Computed values

Compound & Symmetry & System & Theory & Remark & Result \\
\hline
Mn2AuS4 & Fd-3m & copper atom occupying a gold lattice site (Cu_Au), 1 in 4 & HSE06 & - & total spin moment per cell 27.95 Bohr magnetons; maximum local spin moment 3.722 Bohr magnetons \\
bridgmanite (MgSiO3) & Pnma & chromium atom occupying a magnesium lattice site (Cr_Mg), 1 in 8 & r2SCAN & - & total spin moment per cell 4 Bohr magnetons; maximum local spin moment 3.493 Bohr magnetons \\
MgMn2P2O8F2 & P1 & neutral vacant fluorine site (Va_F) (next to 1 Mg and 1 Mn), 30-atom cell & DD-PBE0 & - & total spin moment per cell 17 Bohr magnetons; maximum local spin moment 4.564 Bohr magnetons \\
6H-ZnS & P63mc & B substituting for Zn (site 2 of 3), 1 in 18 & r2SCAN & doubtful & total spin moment per cell 0.375 Bohr magnetons; maximum local spin moment 0.039 Bohr magnetons \\
ilmenite-type ZnSnO3 & R-3 & ruthenium atom occupying a zinc lattice site (Ru_Zn), 1 in 8 & PBEsol & - & total spin moment per cell 0.075 Bohr magnetons; maximum local spin moment 0.100 Bohr magnetons \\
YBiO2F2 & P-4m2 & neutral Bi vacancy, 24-atom cell & vdW-DF2 & - & total spin moment per cell 1 Bohr magnetons; maximum local spin moment 0.083 Bohr magnetons \\
SrV3O7 & Pmmn & aluminum atom occupying a vanadium lattice site (Al_V) (9-fold site), 1 in 12 & PBEsol & - & total spin moment per cell 10 Bohr magnetons; maximum local spin moment 0.731 Bohr magnetons \\
Mg2Zn3Se3Te2 & Cm & neutral vacant zinc site (Va_Zn) (site 3 of 3), 30-atom cell & HSE06 & doubtful & total spin moment per cell 0.000 Bohr magnetons \\
CrZnSF5 & P1 & neutral chromium on the zinc site (Cr_Zn) (3-fold site), 32-atom cell & LDA & - & total spin moment per cell 14 Bohr magnetons; maximum local spin moment 3.093 Bohr magnetons \\
K3TaSeTe3 & R3m & Sb substituting for Te, 1 in 12 & LDA & doubtful: the moment doesn't fit the electron count, so bands are partly filled on this k-mesh & total spin moment per cell 0.751 Bohr magnetons; maximum local spin moment 0.422 Bohr magnetons \\
ordered GaP0.5As0.5 & Pmc21 & neutral vacant phosphorus site (Va_P) (site 1 of 2), 32-atom cell & r²SCAN+D4 & doubtful & total spin moment per cell 0.333 Bohr magnetons; maximum local spin moment 0.041 Bohr magnetons \\
Ga4Al3N3P4 & Cm & neutral Al vacancy (next to 1 N), 42-atom cell & r2SCAN & doubtful & total spin moment per cell 0.156 Bohr magnetons; maximum local spin moment 0.032 Bohr magnetons \\
LiFeTi2O6 & R3 & sodium atom occupying a lithium lattice site (Na_Li), 1 in 4 & PBEsol & not the ground state & total spin moment per cell 20 Bohr magnetons; maximum local spin moment 3.819 Bohr magnetons \\
GaAl5P5As & P3m1 & germanium atom occupying an aluminum lattice site (Ge_Al) (site 4 of 5), 1 in 20 & BEEF-vdW & doubtful: the moment doesn't fit the electron count, so bands are partly filled on this k-mesh & total spin moment per cell 0.778 Bohr magnetons; maximum local spin moment 0.105 Bohr magnetons \\
CoGaB2O6 & R-3 & Sn substituting for Ga, 1 in 4 & DD-r²SCANH & doubtful: the cells may be in different spin or electronic states, so their differences needn't come from the stated change & total spin moment per cell 15 Bohr magnetons; maximum local spin moment 3.284 Bohr magnetons \\
MnPS3 & C2/m & cobalt atom occupying a manganese lattice site (Co_Mn), 1 in 6 & r²SCAN+rVV10 & - & total spin moment per cell 2 Bohr magnetons; maximum local spin moment 4.371 Bohr magnetons \\
La6OsI10 & P-1 & neutral La vacancy (site 2 of 3), 34-atom cell & r2SCAN & - & total spin moment per cell 1 Bohr magnetons; maximum local spin moment 0.072 Bohr magnetons \\
ZnMoO4 & P2/c & magnesium atom occupying a molybdenum lattice site (Mg_Mo), 1 in 4 & r2SCAN & - & total spin moment per cell 4 Bohr magnetons; maximum local spin moment 0.869 Bohr magnetons \\
Li7TaO6 & R3 & cobalt atom occupying a lithium lattice site (Co_Li) (site 1 of 3), 1 in 14 & AM05 & - & total spin moment per cell 2 Bohr magnetons; maximum local spin moment 1.927 Bohr magnetons \\
Sr4IrO6 & R-3c & hydrogen atom occupying an oxygen lattice site (H_O), 1 in 24 & LDA & - & total spin moment per cell 3 Bohr magnetons; maximum local spin moment 0.506 Bohr magnetons \\
tetragonal perovskite SrHfO3 & - & tantalum atom occupying a hafnium lattice site (Ta_Hf), 25% Ta & AM05 & doubtful & total spin moment per cell 0.209 Bohr magnetons; maximum local spin moment 0.113 Bohr magnetons \\
Cr5BSi3 & P63/mcm & Nb substituting for Cr (8-fold site), 1 in 20 & r2SCAN & doubtful & total spin moment per cell 22.27 Bohr magnetons \\
BiCrF6 & R-3 & neutral vacant fluorine site (Va_F), 32-atom cell & r2SCAN & - & total spin moment per cell 13 Bohr magnetons; maximum local spin moment 3.605 Bohr magnetons \\
CaRhF6 & R-3 & lanthanum atom occupying a calcium lattice site (La_Ca), 1 in 4 & r2SCAN & - & total spin moment per cell 3 Bohr magnetons; maximum local spin moment 0.580 Bohr magnetons \\
LiFeAl2O6 & C2/m & Ru substituting for Fe, 1 in 5 & N12 & not the ground state; doubtful: the moment doesn't fit the electron count, so bands are partly filled on this k-mesh & total spin moment per cell 14.79 Bohr magnetons; maximum local spin moment 2.243 Bohr magnetons \\
orthorhombic SiS2 & - & carbon atom occupying a sulfur lattice site (C_S), 1 in 24 & r²SCAN+D3(BJ)-ATM & - & total spin moment per cell 2 Bohr magnetons; maximum local spin moment 1.001 Bohr magnetons \\
MnWO4 & Cmcm & neutral interstitial manganese (Mn_i), 36-atom cell & r²SCAN+rVV10 & not the ground state & total spin moment per cell 33 Bohr magnetons; maximum local spin moment 4.337 Bohr magnetons \\
tetragonal H4NI & - & tellurium atom occupying an iodine lattice site (Te_I), 1 in 8 & r²SCAN+rVV10 & - & total spin moment per cell 1 Bohr magnetons; maximum local spin moment 0.422 Bohr magnetons \\
TiPtO4 & I41md & nitrogen atom occupying an oxygen lattice site (N_O) (next to 2 Pt and 1 Ti), 1 in 24 & r2SCAN & - & total spin moment per cell 1 Bohr magnetons; maximum local spin moment 0.632 Bohr magnetons \\
Li4Ca3Si2N6 & C2/m & carbon atom occupying a nitrogen lattice site (C_N) (4-fold site), 1 in 12 & PBEsol+D3(BJ) & - & total spin moment per cell 1 Bohr magnetons; maximum local spin moment 0.488 Bohr magnetons \\
MnCo7 & Fm-3m & neutral carbon at an interstitial site (C_i), 32-atom cell & PBEsol & doubtful & total spin moment per cell 44.51 Bohr magnetons \\
CdHg2S2Se & C2 & antimony atom occupying a selenium lattice site (Sb_Se), 1 in 4 & rev-vdW-DF2 & doubtful & total spin moment per cell 0.011 Bohr magnetons; maximum local spin moment 0.003 Bohr magnetons \\